Relaxed structures from a DFT study of these cases:
- a Si dangling bond (backed by three N) with As in place of the Si near the interface of Si3N4 on the polar faces of Al0.25Ga0.75N
- a Si dangling bond (backed by three N) near the interface of Si3N4 on the polar faces of Al0.25Ga0.75N

They can include metastable forms and reference structures, such as a clean host or a free molecule. Learned potentials proposed many of the starting structures, and made any amorphous part.

A periodic cell (Al20AsGa55H20N146Si49), relaxed in r2SCAN:
291
Lattice="11.4786 0 0 -0.4415 11.4701 0 -0.3003 -0.2072 23.7841" pbc="T T T"
H 7.27 10.321 0.019
N 10.196 1.202 0.476
N 0.042 6.633 0.542
N 9.174 4.41 0.682
N 6.99 1.983 0.782
N 3.831 2.718 0.835
N 0.749 3.524 0.839
N 6.09 5.029 0.768
N 2.125 8.901 0.837
N 10.562 9.683 0.817
N 4.302 11.083 0.778
N 1.635 0.419 0.943
N 3.101 5.808 0.943
N 8.303 7.373 0.917
N 5.243 8.045 0.907
N 7.467 10.425 1.004
Ga 8.741 2.5 1.242
Ga 10.14 7.859 1.329
Al 9.249 10.97 1.311
Ga 6.535 0.281 1.423
Ga 3.358 0.897 1.437
Al 0.404 1.681 1.353
Ga 5.688 3.191 1.397
Ga 10.951 4.875 1.4
Ga 7.836 5.574 1.444
Al 4.764 6.272 1.448
Ga 1.791 7.051 1.372
Al 0.839 10.19 1.409
Ga 2.578 4.1 1.455
Ga 6.987 8.635 1.54
Ga 3.901 9.333 1.493
N 9.228 10.939 3.229
N 0.358 1.757 3.27
N 8.79 2.517 3.251
N 10.965 4.848 3.312
N 10.103 7.844 3.29
N 0.861 10.078 3.321
N 6.527 0.208 3.37
N 3.491 0.957 3.383
N 5.662 3.323 3.355
N 2.576 4.059 3.403
N 7.825 5.549 3.367
N 4.825 6.331 3.37
N 1.736 7.114 3.37
N 6.948 8.615 3.448
N 3.897 9.322 3.418
Ga 1.684 0.447 3.918
Ga 10.098 1.244 3.94
Ga 6.998 2.016 3.93
Al 3.042 5.831 3.923
Ga 10.547 9.651 3.927
Ga 3.903 2.756 3.986
Ga 0.805 3.52 3.965
Ga 9.202 4.288 3.95
Al 6.088 5.059 3.972
Ga -0.032 6.611 3.99
Ga 8.333 7.345 3.974
Al 5.217 8.08 4.012
Al 2.137 8.858 3.994
Ga 7.456 10.436 3.967
Ga 4.344 11.146 4.032
N 3 5.845 5.849
N 1.694 0.462 5.891
N 10.098 1.229 5.893
N 6.989 1.959 5.901
N 3.896 2.752 5.929
N 0.776 3.545 5.92
N 9.254 4.301 5.9
N 6.107 5.044 5.858
N -0.029 6.56 5.941
N 8.337 7.361 5.911
N 5.192 8.131 5.892
N 2.165 8.854 5.896
N 10.537 9.653 5.879
N 7.423 10.457 5.919
N 4.37 11.131 5.984
Al 6.549 0.215 6.53
Ga 8.763 2.5 6.512
Ga 5.67 3.261 6.533
Ga 2.571 4.053 6.523
Al 10.984 4.803 6.522
Ga 7.875 5.559 6.496
Ga 4.775 6.321 6.517
Al 1.723 7.097 6.491
Ga 10.115 7.875 6.531
Ga 6.978 8.645 6.503
Al 3.894 9.367 6.523
Ga 0.833 10.147 6.549
Ga 9.212 10.917 6.541
Ga 3.454 0.965 6.562
Ga 0.386 1.739 6.558
N 6.539 0.217 8.434
N 10.994 4.791 8.418
N 7.829 5.554 8.432
N 1.729 7.097 8.381
N 6.947 8.627 8.447
N 3.924 9.33 8.413
N 3.424 1.002 8.526
N 0.42 1.701 8.529
N 8.76 2.503 8.454
N 5.633 3.285 8.492
N 2.614 4.008 8.484
N 4.83 6.317 8.476
N 10.108 7.912 8.472
N 0.849 10.193 8.522
N 9.214 10.915 8.493
Ga 9.202 4.313 9.029
Ga -0.036 6.604 9.026
Ga 8.317 7.361 9.014
Al 5.224 8.092 9.03
Ga 10.09 1.236 9.11
Ga 6.983 1.999 9.092
Al 3.901 2.758 9.103
Ga 0.844 3.518 9.133
Al 6.109 5.034 9.051
Ga 3.023 5.815 9.09
Ga 2.156 8.859 9.113
Ga 7.43 10.409 9.084
Ga 4.312 11.135 9.066
Al 1.72 0.454 9.17
Ga 10.562 9.694 9.19
N 6.131 5.002 10.945
N -0.014 6.644 10.949
N 8.346 7.382 10.923
N 5.213 8.088 10.917
N 3.905 2.766 11.003
N 9.197 4.314 10.952
N 2.968 5.843 11.038
N 7.433 10.412 11.046
N 4.265 11.05 11.006
N 1.69 0.455 11.095
N 10.071 1.296 11.055
N 7.041 1.981 11.064
N 0.821 3.496 11.133
N 2.182 8.808 11.08
N 10.561 9.755 11.209
Ga 10.97 4.868 11.524
Ga 6.467 0.168 11.591
Al 8.788 2.579 11.579
Ga 5.672 3.23 11.632
Ga 7.863 5.621 11.582
Ga 4.786 6.274 11.558
Ga 10.101 7.902 11.602
Ga 6.985 8.597 11.564
Al 3.931 9.269 11.608
Ga 3.479 0.97 11.713
Al 0.355 1.707 11.655
Al 1.673 7.072 11.675
Ga 2.607 4.059 11.784
Ga 9.133 11.025 11.756
Ga 0.946 10.118 11.869
H 0.231 1.508 13.232
H 3.724 1.126 13.291
N 6.094 0.009 13.423
N 8.943 2.945 13.386
N 10.797 5.202 13.45
N 8.077 5.771 13.498
N 5.011 6.113 13.455
N 1.398 7.153 13.546
N 9.994 7.819 13.497
N 6.981 8.285 13.452
N 4.06 8.696 13.558
N 5.577 3.144 13.727
N 2.956 4.28 13.658
N 9.022 -0.004 13.804
N 1.575 9.832 13.817
H 6.551 3.392 13.942
H -0.013 4.535 13.868
Si 9.152 4.566 13.93
Si 8.396 7.417 14.007
Si 5.491 7.622 14.046
H 4.262 9.631 13.952
Si -0.209 6.842 14.113
Si 4.558 4.659 14.213
H 0.452 2.65 14.291
Si 2.385 8.345 14.317
Si 5.605 1.345 14.45
H 9.322 10.971 14.356
Si 6.957 11.184 14.487
Si 8.84 1.72 14.564
N 0.556 3.39 14.999
N 7.261 1.386 15.146
Si 2.176 3.902 15.12
Si 0.895 10.605 15.11
N 1.524 0.807 15.378
N 10.669 10.649 15.533
N 9.211 4.325 15.6
N 3.371 2.74 15.709
N 8.464 7.857 15.717
N 4.658 0.467 15.773
N 10.095 1.838 15.767
N 5.69 7.657 15.758
N 6.589 10.18 15.793
N 4.71 4.838 15.946
N -0.374 6.796 15.865
Si 10.623 3.457 16.022
N 2.807 8.047 16.008
Si -0.101 0.809 16.137
Si 3.022 1.18 16.144
H 9.087 5.136 16.19
N 1.951 5.256 16.249
Si 7.034 8.592 16.301
Si 9.816 7.591 16.741
Si 4.539 3.347 16.84
Si 4.371 7.931 16.752
N 1.283 10.024 16.752
Si 5.267 10.867 16.782
H 6.425 2.068 16.929
Si 0.5 5.752 17.008
Si 3.445 5.397 17.056
Si -0.368 10.201 17.154
N 4.242 9.578 17.389
N 11.079 4.204 17.465
Si 2.506 9.166 17.454
N 5.699 2.373 17.585
N 2.593 1.355 17.792
N 10.297 8.918 17.792
N -0.149 0.318 17.863
N 9.414 6.416 17.921
N 6.851 0.125 18.035
N 4.058 6.704 17.955
N 7.078 8.77 18.017
N 3.493 4.007 18.056
H 2.038 0.617 18.198
As 7.727 5.974 18.413
H 8.755 2.134 18.474
N 0.587 6.738 18.451
Si 7.367 10.363 18.741
Si 2.667 2.736 18.795
Si 10.059 3.885 18.899
Si 5.915 1.283 19.015
N 9.635 2.205 18.981
N 8.346 4.412 19.177
Si 10.54 6.495 19.231
N 2.097 8.848 19.19
Si 10.357 0.684 19.28
N 8.974 10.67 19.363
Si 10.102 9.291 19.495
Si 6.496 8.129 19.593
Si 4.266 6.287 19.68
N 4.973 -0.057 19.813
N 1.291 3.029 19.822
Si 1.589 7.268 19.795
N 10.915 4.966 19.938
N 3.802 2.308 19.987
N 5.42 4.907 20.019
N 2.556 5.864 20.129
N 7.473 6.857 20.128
N 4.88 7.935 20.13
N 6.395 2.483 20.238
N 9.881 7.763 20.159
N 6.632 9.764 20.179
Si 7.109 4.054 20.299
N 2.134 0.32 20.365
Si 1.71 10.064 20.436
Si 1.117 4.654 20.47
N -0.037 9.884 20.454
Si 4.891 3.374 20.614
Si 3.767 0.745 20.654
Si 4.775 9.743 20.66
Si 1.121 1.599 20.909
N 10.981 0.937 20.999
H -0.398 10.697 20.97
Si 8.685 7.365 21.318
N 0.693 7.371 21.417
H 0.15 8.234 21.375
N 3.131 9.882 21.533
Si 7.257 10.095 21.776
N 8.364 0.284 22.018
N 7.348 4.324 22.038
N 0.771 4.831 22.185
N 9.546 6.03 22.221
N 8.204 8.745 22.175
N 4.066 0.945 22.333
N 4.505 3.652 22.271
N 5.525 10.151 22.267
H 7.56 0.83 22.353
Si 9.803 1.258 22.376
N 1.663 2.298 22.396
N 10.105 3.037 22.382
H 5.469 6.144 22.395
Si -0.166 6.244 22.504
Si 8.957 4.407 22.691
Si 5.763 4.755 22.798
Si 4.044 10.831 22.813
Si 3.419 2.417 22.898
Si 0.367 3.352 22.899
H 1.901 8.674 23.6
H 10.209 9.452 23.577
H 7.946 7.325 23.69
H 4.974 7.897 23.671

A periodic cell (Al20AsGa55H20N146Si49, charge +1, net moment 1 μB), relaxed in r2SCAN:
291
Lattice="11.4786 0 0 -0.4415 11.4701 0 -0.3003 -0.2072 23.7841" pbc="T T T"
H 7.268 10.315 0.02
N 10.195 1.203 0.473
N 0.041 6.634 0.541
N 9.172 4.411 0.681
N 6.987 1.983 0.779
N 3.829 2.719 0.835
N 0.749 3.524 0.837
N 6.088 5.029 0.77
N 2.124 8.901 0.838
N 10.56 9.683 0.817
N 4.299 11.086 0.777
N 1.633 0.42 0.94
N 3.1 5.807 0.943
N 8.302 7.372 0.918
N 5.241 8.045 0.909
N 7.465 10.424 1.004
Ga 8.738 2.5 1.243
Ga 10.138 7.86 1.331
Al 9.247 10.969 1.31
Ga 6.534 0.281 1.423
Ga 3.355 0.898 1.439
Al 0.402 1.681 1.354
Ga 5.686 3.19 1.4
Ga 10.95 4.874 1.401
Ga 7.834 5.575 1.447
Ga 1.791 7.052 1.374
Al 0.837 10.19 1.409
Ga 2.577 4.101 1.458
Al 4.761 6.273 1.451
Ga 6.984 8.633 1.542
Ga 3.899 9.333 1.493
N 9.226 10.938 3.229
N 0.356 1.755 3.27
N 8.788 2.515 3.251
N 10.963 4.845 3.313
N 10.101 7.842 3.291
N 0.86 10.077 3.321
N 6.525 0.207 3.37
N 3.488 0.955 3.384
N 5.66 3.321 3.357
N 2.574 4.057 3.406
N 7.823 5.547 3.369
N 4.822 6.329 3.373
N 1.734 7.112 3.372
N 3.895 9.321 3.419
N 6.946 8.613 3.451
Ga 1.681 0.445 3.917
Ga 10.095 1.241 3.938
Ga 6.995 2.013 3.93
Ga 9.2 4.286 3.949
Al 3.04 5.829 3.924
Ga 10.545 9.649 3.925
Ga 3.901 2.754 3.987
Ga 0.803 3.517 3.964
Al 6.085 5.056 3.973
Ga -0.034 6.609 3.989
Ga 8.331 7.343 3.974
Al 5.214 8.078 4.012
Al 2.135 8.856 3.994
Ga 7.454 10.434 3.965
Ga 4.342 11.143 4.031
N 1.692 0.458 5.892
N 10.096 1.225 5.893
N 6.986 1.956 5.903
N 3.894 2.748 5.933
N 0.774 3.541 5.922
N 9.251 4.298 5.902
N 6.104 5.04 5.861
N 2.997 5.841 5.853
N -0.031 6.556 5.943
N 8.334 7.357 5.912
N 5.19 8.126 5.894
N 2.162 8.849 5.898
N 10.535 9.649 5.879
N 7.421 10.453 5.92
N 4.367 11.127 5.985
Al 6.546 0.21 6.526
Ga 8.761 2.496 6.508
Ga 5.668 3.256 6.531
Ga 2.568 4.048 6.52
Al 10.981 4.799 6.519
Ga 7.872 5.555 6.493
Ga 4.772 6.317 6.515
Al 1.72 7.092 6.49
Ga 10.112 7.871 6.526
Ga 6.976 8.641 6.499
Al 3.892 9.363 6.52
Ga 0.83 10.142 6.544
Ga 9.21 10.914 6.536
Ga 3.452 0.96 6.559
Ga 0.383 1.734 6.553
N 6.536 0.21 8.434
N 10.991 4.786 8.419
N 7.825 5.549 8.433
N 1.727 7.089 8.385
N 6.944 8.62 8.447
N 3.921 9.324 8.414
N 3.421 0.995 8.528
N 0.417 1.695 8.53
N 8.758 2.497 8.454
N 5.631 3.279 8.496
N 2.611 4 8.49
N 4.825 6.31 8.482
N 10.106 7.906 8.472
N 0.846 10.186 8.522
N 9.212 10.911 8.491
Ga 9.197 4.307 9.022
Al 6.107 5.028 9.045
Ga -0.041 6.599 9.021
Ga 8.314 7.356 9.007
Al 5.221 8.086 9.024
Ga 10.088 1.23 9.104
Ga 6.983 1.991 9.082
Al 3.899 2.748 9.094
Ga 0.838 3.511 9.121
Ga 3.02 5.808 9.085
Ga 2.153 8.853 9.106
Ga 7.429 10.402 9.074
Ga 4.309 11.128 9.058
Al 1.717 0.448 9.165
Ga 10.559 9.687 9.179
N 9.193 4.308 10.949
N 6.128 4.997 10.948
N -0.018 6.638 10.948
N 8.342 7.376 10.921
N 5.209 8.079 10.917
N 3.905 2.753 11.008
N 7.433 10.404 11.04
N 4.264 11.041 11.005
N 1.686 0.448 11.097
N 10.07 1.291 11.054
N 7.04 1.973 11.062
N 0.82 3.491 11.136
N 2.967 5.827 11.054
N 2.178 8.797 11.08
N 10.558 9.748 11.204
Ga 10.962 4.864 11.516
Ga 4.788 6.269 11.548
Ga 6.468 0.157 11.578
Al 8.787 2.573 11.573
Ga 5.678 3.223 11.608
Ga 7.865 5.618 11.573
Ga 10.095 7.897 11.593
Ga 6.983 8.592 11.554
Al 3.925 9.261 11.599
Ga 3.476 0.949 11.707
Al 0.35 1.701 11.652
Ga 2.608 4.036 11.74
Al 1.666 7.065 11.669
Ga 9.134 11.017 11.743
Ga 0.938 10.108 11.855
H 0.232 1.536 13.236
H 3.722 1.121 13.286
N 6.11 0 13.415
N 8.932 2.943 13.383
N 10.777 5.203 13.444
N 6.972 8.282 13.447
N 8.057 5.77 13.498
N 4.989 6.111 13.462
N 9.987 7.815 13.492
N 1.405 7.119 13.554
N 4.051 8.689 13.557
N 5.592 3.137 13.748
N 2.995 4.244 13.695
N 9.035 -0.011 13.798
N 1.558 9.808 13.814
H 6.577 3.374 13.93
H -0.036 4.534 13.858
Si 9.136 4.564 13.928
H 4.251 9.626 13.947
Si 8.388 7.416 14.005
Si 5.483 7.633 14.047
Si -0.222 6.837 14.111
Si 4.627 4.654 14.243
H 0.457 2.674 14.285
Si 2.381 8.334 14.321
H 9.337 10.966 14.347
Si 5.645 1.332 14.437
Si 6.974 11.168 14.478
Si 8.851 1.711 14.554
N 0.544 3.415 14.997
N 7.277 1.373 15.144
Si 0.891 10.598 15.104
Si 2.132 3.955 15.17
N 1.531 0.807 15.358
N 10.669 10.656 15.531
N 9.195 4.329 15.6
N 3.324 2.795 15.726
N 8.458 7.859 15.714
N 4.663 0.505 15.753
N 10.103 1.845 15.759
N 5.685 7.659 15.757
N 6.585 10.179 15.789
N -0.381 6.803 15.862
Si 10.606 3.468 16.027
N 4.737 4.846 15.963
N 2.806 8.046 16.012
Si -0.101 0.813 16.132
Si 3.027 1.181 16.111
H 9.071 5.145 16.186
N 1.953 5.294 16.264
Si 7.032 8.592 16.305
Si 9.809 7.599 16.742
N 1.281 10.03 16.745
Si 4.372 7.948 16.753
Si 5.273 10.883 16.779
H 6.441 2.079 16.932
Si 4.569 3.369 16.859
Si 0.483 5.774 17.02
Si 3.454 5.422 17.068
Si -0.369 10.207 17.154
N 4.234 9.6 17.37
N 11.08 4.216 17.462
Si 2.501 9.175 17.457
N 5.706 2.374 17.581
N 2.599 1.375 17.762
N 10.292 8.926 17.789
N -0.137 0.329 17.859
N 9.415 6.423 17.923
N 6.848 0.134 18.031
N 3.49 4.008 18.039
N 4.07 6.72 17.96
N 7.072 8.775 18.016
H 1.959 0.67 18.108
As 7.726 5.979 18.416
H 8.748 2.143 18.487
N 0.581 6.754 18.454
Si 7.366 10.37 18.74
Si 2.669 2.736 18.798
Si 10.058 3.893 18.901
Si 5.913 1.283 19.026
N 9.641 2.213 18.968
N 8.348 4.418 19.177
Si 10.536 6.504 19.239
N 2.099 8.855 19.185
Si 10.359 0.693 19.28
N 8.975 10.681 19.351
Si 10.1 9.299 19.495
Si 6.498 8.137 19.599
Si 4.271 6.301 19.693
N 4.975 -0.055 19.809
N 1.298 3.035 19.817
Si 1.588 7.277 19.798
N 10.919 4.973 19.935
N 3.824 2.305 19.962
N 5.415 4.909 20.007
N 2.557 5.869 20.117
N 7.472 6.861 20.127
N 4.881 7.945 20.134
N 6.402 2.488 20.235
N 9.875 7.774 20.161
N 6.634 9.772 20.178
N 2.135 0.333 20.342
Si 7.115 4.057 20.303
N -0.036 9.893 20.446
Si 1.71 10.075 20.428
Si 1.117 4.66 20.473
Si 3.767 0.745 20.65
Si 4.896 3.377 20.617
Si 4.774 9.751 20.665
Si 1.12 1.602 20.908
N 10.982 0.943 20.993
H -0.398 10.702 20.968
Si 8.683 7.37 21.324
N 0.692 7.374 21.412
H 0.153 8.239 21.374
N 3.127 9.897 21.525
Si 7.255 10.103 21.78
N 8.363 0.291 22.015
N 7.346 4.329 22.037
N 0.772 4.835 22.183
N 9.546 6.033 22.217
N 8.198 8.75 22.173
N 4.064 0.952 22.326
N 4.502 3.656 22.267
N 5.521 10.158 22.264
H 7.561 0.834 22.36
Si 9.802 1.262 22.381
N 1.664 2.303 22.39
N 10.105 3.041 22.378
H 5.466 6.144 22.392
Si -0.167 6.247 22.508
Si 8.957 4.41 22.693
Si 5.761 4.757 22.804
Si 4.041 10.839 22.815
Si 3.417 2.421 22.901
Si 0.366 3.355 22.899
H 1.898 8.673 23.6
H 10.209 9.452 23.577
H 7.943 7.322 23.691
H 4.971 7.895 23.672

A periodic cell (Al20AsGa55H20N146Si49, charge +2), relaxed in r2SCAN:
291
Lattice="11.4786 0 0 -0.4415 11.4701 0 -0.3003 -0.2072 23.7841" pbc="T T T"
H 7.264 10.317 0.017
N 10.196 1.202 0.47
N 0.039 6.635 0.539
N 9.172 4.409 0.679
N 6.987 1.983 0.783
N 3.829 2.72 0.831
N 0.746 3.525 0.837
N 6.086 5.029 0.763
N 2.124 8.903 0.831
N 10.56 9.684 0.811
N 4.298 11.086 0.776
N 8.3 7.372 0.916
N 5.24 8.047 0.902
N 1.635 0.426 0.961
N 3.092 5.807 0.966
N 7.464 10.425 1
Ga 8.739 2.501 1.248
Ga 10.132 7.863 1.334
Al 9.245 10.968 1.312
Ga 6.536 0.277 1.428
Ga 3.37 0.901 1.448
Al 0.388 1.691 1.36
Ga 5.686 3.194 1.403
Ga 10.945 4.876 1.405
Ga 7.835 5.576 1.448
Ga 1.775 7.064 1.382
Al 0.833 10.181 1.411
Ga 2.568 4.084 1.463
Al 4.775 6.278 1.451
Ga 6.984 8.635 1.543
Ga 3.901 9.334 1.496
N 8.788 2.516 3.248
N 9.226 10.94 3.227
N 0.357 1.756 3.268
N 10.963 4.847 3.311
N 10.102 7.845 3.288
N 0.86 10.082 3.316
N 6.525 0.21 3.369
N 3.486 0.958 3.384
N 5.661 3.322 3.354
N 2.575 4.063 3.402
N 7.822 5.549 3.366
N 4.818 6.33 3.365
N 1.736 7.114 3.366
N 6.945 8.615 3.448
N 3.895 9.324 3.417
Ga 1.681 0.448 3.93
Ga 10.094 1.241 3.942
Ga 6.997 2.015 3.937
Al 3.04 5.833 3.936
Ga 10.544 9.652 3.929
Ga 3.903 2.757 3.991
Ga 0.8 3.521 3.969
Ga 9.198 4.288 3.953
Al 6.086 5.059 3.974
Ga -0.037 6.611 3.993
Ga 8.33 7.345 3.977
Al 5.214 8.083 4.014
Al 2.137 8.862 3.997
Ga 7.454 10.435 3.969
Ga 4.344 11.146 4.036
N 1.693 0.462 5.895
N 10.097 1.23 5.892
N 6.987 1.96 5.902
N 3.894 2.753 5.93
N 0.776 3.545 5.92
N 9.252 4.301 5.9
N 6.104 5.045 5.858
N 2.997 5.846 5.853
N -0.03 6.561 5.94
N 8.335 7.362 5.91
N 5.19 8.13 5.891
N 2.163 8.854 5.896
N 10.537 9.654 5.878
N 7.422 10.457 5.918
N 4.368 11.132 5.984
Al 6.548 0.214 6.53
Ga 8.762 2.501 6.512
Ga 5.67 3.261 6.534
Ga 2.568 4.053 6.526
Al 10.982 4.804 6.521
Ga 7.873 5.56 6.495
Ga 4.774 6.322 6.519
Al 1.72 7.098 6.494
Ga 10.112 7.876 6.529
Ga 6.977 8.645 6.501
Al 3.893 9.367 6.523
Ga 9.211 10.918 6.539
Ga 3.453 0.965 6.565
Ga 0.384 1.739 6.56
Ga 0.831 10.147 6.551
N 6.537 0.215 8.435
N 10.993 4.791 8.419
N 7.828 5.555 8.432
N 1.728 7.097 8.385
N 6.946 8.626 8.446
N 3.923 9.33 8.414
N 3.424 1.004 8.529
N 0.42 1.702 8.532
N 8.759 2.502 8.455
N 5.632 3.284 8.495
N 2.612 4.008 8.489
N 4.827 6.316 8.48
N 10.107 7.912 8.472
N 0.849 10.194 8.525
N 9.215 10.917 8.492
Ga 9.2 4.312 9.024
Al 6.109 5.034 9.045
Ga -0.039 6.605 9.022
Ga 8.316 7.361 9.008
Al 5.224 8.092 9.025
Ga 10.089 1.236 9.107
Ga 6.984 1.997 9.086
Al 3.9 2.757 9.1
Ga 0.841 3.518 9.128
Ga 3.023 5.816 9.086
Ga 2.155 8.859 9.108
Ga 7.431 10.408 9.074
Ga 4.311 11.135 9.059
Al 1.72 0.456 9.17
Ga 10.56 9.693 9.181
N 6.132 5.003 10.945
N -0.015 6.644 10.949
N 8.345 7.383 10.922
N 5.213 8.086 10.918
N 3.905 2.765 11.01
N 9.195 4.313 10.951
N 2.971 5.84 11.046
N 7.436 10.409 11.039
N 4.265 11.049 11.005
N 1.695 0.459 11.107
N 10.074 1.297 11.056
N 7.041 1.977 11.064
N 0.823 3.499 11.137
N 2.181 8.805 11.081
N 10.561 9.755 11.207
Ga 10.967 4.869 11.514
Ga 4.791 6.274 11.545
Ga 6.472 0.161 11.575
Al 8.788 2.578 11.573
Ga 5.679 3.23 11.614
Ga 7.866 5.622 11.568
Ga 10.099 7.903 11.59
Ga 6.986 8.599 11.554
Al 3.929 9.268 11.597
Ga 3.487 0.966 11.705
Al 0.353 1.711 11.657
Al 1.671 7.071 11.665
Ga 9.135 11.025 11.742
Ga 2.608 4.055 11.761
Ga 0.942 10.117 11.852
H 0.227 1.533 13.24
H 3.794 1.144 13.297
N 6.101 -0.015 13.41
N 8.931 2.947 13.385
N 10.786 5.203 13.446
N 8.068 5.777 13.495
N 5.012 6.108 13.457
N 9.989 7.811 13.492
N 6.976 8.29 13.451
N 1.403 7.135 13.551
N 4.055 8.688 13.559
N 5.584 3.141 13.735
N 2.976 4.277 13.678
N 9.025 -0.006 13.799
N 1.565 9.817 13.816
H 6.563 3.377 13.938
H -0.026 4.532 13.857
Si 9.143 4.565 13.927
H 4.258 9.627 13.945
Si 8.389 7.422 14.005
Si 5.488 7.63 14.044
Si -0.216 6.834 14.11
Si 4.597 4.65 14.224
H 0.451 2.664 14.286
Si 2.384 8.341 14.311
H 9.327 10.969 14.345
Si 5.601 1.328 14.411
Si 6.963 11.172 14.475
Si 8.836 1.714 14.554
N 0.549 3.402 15.002
N 7.253 1.374 15.129
Si 2.152 3.931 15.142
Si 0.886 10.596 15.105
N 1.522 0.802 15.367
N 10.662 10.649 15.531
N 9.202 4.334 15.6
N 3.337 2.768 15.726
N 8.461 7.858 15.716
N 4.652 0.482 15.758
N 10.088 1.842 15.764
N 5.688 7.653 15.758
N 6.582 10.177 15.788
N -0.376 6.799 15.865
Si 10.609 3.461 16.022
N 4.727 4.837 15.954
N 2.808 8.044 16.01
Si -0.111 0.81 16.128
Si 3.018 1.176 16.123
H 9.083 5.152 16.182
N 1.955 5.274 16.264
Si 7.032 8.591 16.299
Si 9.813 7.595 16.739
N 1.276 10.021 16.748
Si 4.552 3.353 16.843
Si 4.375 7.934 16.753
Si 5.269 10.879 16.77
H 6.429 2.064 16.925
Si 0.488 5.759 17.012
Si 3.456 5.407 17.062
Si -0.374 10.204 17.151
N 4.231 9.59 17.369
N 11.077 4.208 17.465
Si 2.497 9.168 17.455
N 5.692 2.355 17.576
N 2.587 1.358 17.776
N 10.292 8.919 17.792
N -0.146 0.322 17.86
N 9.414 6.424 17.928
N 6.842 0.123 18.03
N 4.065 6.71 17.959
N 7.071 8.771 18.014
H 1.953 0.654 18.133
N 3.497 4.005 18.051
As 7.729 5.966 18.406
H 8.762 2.134 18.459
N 0.582 6.742 18.455
Si 7.364 10.366 18.738
Si 2.668 2.73 18.794
Si 10.062 3.882 18.899
Si 5.906 1.274 19.017
N 9.636 2.206 18.976
N 8.353 4.415 19.179
Si 10.54 6.495 19.238
N 2.099 8.847 19.186
Si 10.357 0.688 19.279
N 8.972 10.675 19.356
Si 10.096 9.3 19.489
Si 6.498 8.138 19.589
Si 4.271 6.293 19.684
N 4.973 -0.067 19.811
N 1.304 3.029 19.828
Si 1.59 7.269 19.793
N 10.926 4.965 19.937
N 3.825 2.296 19.96
N 5.425 4.909 20.005
N 2.559 5.865 20.125
N 7.487 6.869 20.123
N 4.885 7.936 20.131
N 6.399 2.483 20.225
N 9.87 7.768 20.164
N 6.635 9.767 20.179
N 2.133 0.321 20.349
Si 7.121 4.047 20.3
Si 1.709 10.065 20.431
Si 1.128 4.654 20.476
N -0.04 9.88 20.452
Si 3.766 0.739 20.648
Si 4.893 3.374 20.608
Si 4.775 9.742 20.666
Si 1.117 1.592 20.91
N 10.98 0.934 20.996
H -0.406 10.687 20.978
Si 8.683 7.365 21.339
N 0.675 7.366 21.401
H 0.151 8.241 21.376
N 3.125 9.884 21.529
Si 7.254 10.101 21.78
N 8.359 0.288 22.014
N 7.346 4.323 22.033
N 0.776 4.831 22.187
N 9.547 6.026 22.216
N 8.199 8.747 22.178
N 4.064 0.946 22.325
N 4.5 3.652 22.26
N 5.521 10.151 22.264
H 7.557 0.831 22.358
Si 9.8 1.257 22.38
N 1.659 2.289 22.397
N 10.106 3.037 22.374
H 5.464 6.14 22.384
Si -0.169 6.24 22.512
Si 8.956 4.402 22.694
Si 5.761 4.754 22.799
Si 4.043 10.833 22.816
Si 3.419 2.415 22.898
Si 0.362 3.35 22.899
H 1.902 8.674 23.594
H 10.204 9.451 23.572
H 7.938 7.324 23.69
H 4.972 7.902 23.665
